According to rVV10, an isolated sheet of ordered Sn0.5Ge0.5Se [#26] (2 layers) has an average distance from each atom to its closest neighbor of 2.671 Å, a vertical distance between the top and bottom atoms of 8.590 Å and a mean layer spacing of 5.761 Å.

According to DFT-PBEsol, the (100) Li1 Zr1 surface [#129] (4.5 Å film) has an average distance from each atom to its closest neighbor of 2.952 Å, a geometric slab thickness excluding atomic radii of 3.058 Å and a smallest interatomic separation of 2.879 Å.

According to DFT (LDA), the (11-20) WC-type niobium(III) nitride surface (11.7 Å film) has an average distance from each atom to its closest neighbor of 2.147 Å, a geometric slab thickness excluding atomic radii of 10.03 Å and a smallest interatomic separation of 2.032 Å.

According to DFT-PBE, the (110) facet of NaFeF3 (sodium iron trifluoride) [#63] (9.0 Å film) has an average distance from each atom to its closest neighbor of 2.053 Å, a geometric slab thickness excluding atomic radii of 8.121 Å and a smallest interatomic separation of 1.901 Å.

According to DFT-PBEsol, a (110)-oriented film of Al1 B1 Be1 (about 9 Å thick, with Zn for the outermost Al) has an average distance from each atom to its closest neighbor of 2.085 Å, a vertical distance between the top and bottom atoms of 6.985 Å and a substituent–host nearest-neighbor distance in the film of 2.124 Å.

According to DFT-PBEsol, an isolated sheet of Ga1 In5 Te6 has an average distance from each atom to its closest neighbor of 2.740 Å, a vertical distance between the top and bottom atoms of 5.634 Å, a lattice constant a of 4.229 Å, a length of lattice vector b of 21.99 Å and an average distance d_avg from Te to the 3 nearest atoms of 2.803 Å.

At the DFT-PBEsol level, the (010) Mo2 W1 surface [#69] (6.7 Å film) shows an average distance from each atom to its closest neighbor of 2.657 Å, a geometric slab thickness excluding atomic radii of 4.295 Å and a smallest interatomic separation of 2.655 Å.

At the rev-vdW-DF2 level, a sheet of α-SnSe [Pnma] (1 layer) shows an average distance from each atom to its closest neighbor of 2.719 Å, a vertical distance between the top and bottom atoms of 2.814 Å, a lattice constant a of 4.275 Å and a length of lattice vector b of 4.339 Å.

According to DFT-PBE, a (100)-oriented film of Pd3 Pt2 (about 8 Å thick ({211} on the underlying cubic axes), with Ru for the outermost Pd) has an average distance from each atom to its closest neighbor of 2.649 Å, a vertical distance between the top and bottom atoms of 6.774 Å and a substituent–host nearest-neighbor distance in the film of 2.601 Å.

At the DFT-PBEsol level, a (001)-oriented film of Ge4 Nb1 Si2 Ta2 (about 13 Å thick (on the ordered crystal's own axes), with Ti for the outermost Ge) shows an average distance from each atom to its closest neighbor of 2.605 Å, a vertical distance between the top and bottom atoms of 11.54 Å and a substituent–host nearest-neighbor distance in the film of 2.656 Å.

At the DFT-PBEsol level, the (001) surface of Co [Fm-3m] (13.9 Å film) shows an average distance from each atom to its closest neighbor of 2.422 Å, a geometric slab thickness excluding atomic radii of 12.00 Å and a smallest interatomic separation of 2.401 Å.

According to DFT-PBEsol, the (001) orthorhombic platinum monosilicide surface (11.8 Å film) has an average distance from each atom to its closest neighbor of 2.410 Å, a geometric slab thickness excluding atomic radii of 10.83 Å and a smallest interatomic separation of 2.374 Å.

At the DFT-PBE level, the (100) K3 O2 Pt1 surface [#136] (6.3 Å film) shows an average distance from each atom to its closest neighbor of 2.253 Å, a geometric slab thickness excluding atomic radii of 4.942 Å and a smallest interatomic separation of 1.901 Å.

At the DFT (LDA) level, the (010) surface of TiTaWMo [Cmm2] (4.5 Å film) shows an average distance from each atom to its closest neighbor of 2.534 Å, a geometric slab thickness excluding atomic radii of 2.226 Å and a smallest interatomic separation of 2.425 Å.

At the DFT-PBE level, the (111) antifluorite dimagnesium plumbide surface (15.9 Å film) shows an average distance from each atom to its closest neighbor of 2.951 Å, a geometric slab thickness excluding atomic radii of 13.38 Å and a smallest interatomic separation of 2.879 Å.

At the DFT-PBEsol level, the (001) facet of ZnSnO3 (zinc tin trioxide) [#12] (17.7 Å film) shows an average distance from each atom to its closest neighbor of 1.953 Å, a geometric slab thickness excluding atomic radii of 16.46 Å and a smallest interatomic separation of 1.872 Å.

At the r²SCAN+D3(BJ) level, an isolated sheet of 3R-molybdenum(IV) selenide [#160] (1 layer) shows an average distance from each atom to its closest neighbor of 2.528 Å, a vertical distance between the top and bottom atoms of 3.317 Å and a lattice constant a of 3.304 Å.

At the DFT-PBEsol level, the (110) surface of KBiS2 [P4/mmm] (8.9 Å film) shows an average distance from each atom to its closest neighbor of 2.820 Å, a geometric slab thickness excluding atomic radii of 6.843 Å and a smallest interatomic separation of 2.755 Å.

According to DFT-PBEsol, the (001) facet of CdSb (cadmium monoantimonide) [#61] (12.8 Å film) has an average distance from each atom to its closest neighbor of 2.779 Å, a geometric slab thickness excluding atomic radii of 10.72 Å and a smallest interatomic separation of 2.749 Å.

According to DFT-r2SCAN, the (110) surface of half-Heusler ZrCoSb [F-43m] (6.5 Å film) has an average distance from each atom to its closest neighbor of 2.533 Å, a geometric slab thickness excluding atomic radii of 4.554 Å and a smallest interatomic separation of 2.458 Å.

According to DFT-PBE, the (110) L10 NiPd surface (9.6 Å film) has an average distance from each atom to its closest neighbor of 2.581 Å, a geometric slab thickness excluding atomic radii of 7.750 Å and a smallest interatomic separation of 2.528 Å.

According to DFT-PBEsol, the (11-20) surface of ZrWC2 [P-6m2] (4.6 Å film) has an average distance from each atom to its closest neighbor of 2.050 Å, a geometric slab thickness excluding atomic radii of 3.179 Å and a smallest interatomic separation of 1.979 Å.

According to DFT-PBE, the (11-20) hexagonal close-packed rhenium surface (9.7 Å film) has an average distance from each atom to its closest neighbor of 2.584 Å, a geometric slab thickness excluding atomic radii of 8.009 Å and a smallest interatomic separation of 2.537 Å.

At the DFT-PBEsol level, the (0001) hexagonal lanthanum sesquioxide surface [#164] (12.1 Å film) shows an average distance from each atom to its closest neighbor of 2.414 Å, a geometric slab thickness excluding atomic radii of 10.21 Å and a smallest interatomic separation of 2.337 Å.

At the DFT-PBEsol level, the (100) surface of MgZn3O4 [Imm2] (8.6 Å film) shows an average distance from each atom to its closest neighbor of 1.944 Å, a geometric slab thickness excluding atomic radii of 6.997 Å and a smallest interatomic separation of 1.877 Å.

At the DFT-PBEsol level, the (111) L12 NiAu3 surface (6.8 Å film) shows an average distance from each atom to its closest neighbor of 2.729 Å, a geometric slab thickness excluding atomic radii of 4.645 Å and a smallest interatomic separation of 2.682 Å.

At the DFT-PBEsol level, the (100) ordered Zr0.5Ti0.5GeSi surface [#5] (4.4 Å film) shows an average distance from each atom to its closest neighbor of 2.530 Å, a geometric slab thickness excluding atomic radii of 2.848 Å and a smallest interatomic separation of 2.494 Å.

At the DFT-PBEsol level, the (11-20) La1 Ru3 Sb1 Si1 surface [#187] (11.5 Å film) shows an average distance from each atom to its closest neighbor of 2.583 Å, a geometric slab thickness excluding atomic radii of 10.66 Å and a smallest interatomic separation of 2.379 Å.

According to DFT-r2SCAN, the (10-10) surface of ZrS [P63/mmc] (11.6 Å film) has an average distance from each atom to its closest neighbor of 2.578 Å, a geometric slab thickness excluding atomic radii of 10.89 Å and a smallest interatomic separation of 2.496 Å.

At the DFT-PBEsol level, the (100) Ca1 Ge2 Mn2 surface [#139] (3.9 Å film) shows an average distance from each atom to its closest neighbor of 2.517 Å, a geometric slab thickness excluding atomic radii of 2.446 Å and a smallest interatomic separation of 2.387 Å.

At the DFT (LDA) level, the (100) Al9 Nb1 Ta2 surface [#12] (13.6 Å film) shows an average distance from each atom to its closest neighbor of 2.655 Å, a geometric slab thickness excluding atomic radii of 11.83 Å and a smallest interatomic separation of 2.589 Å.

According to r²SCAN+D3(BJ), an isolated sheet of ordered WS0.5Se1.5 [#26] (2 layers) has an average distance from each atom to its closest neighbor of 2.468 Å, a vertical distance between the top and bottom atoms of 9.882 Å and a mean layer spacing of 6.497 Å.